First-principles data

[r2SCAN+rVV10] Sn2Ba4O (P21/m, #11): calculated band gap = 0.0 eV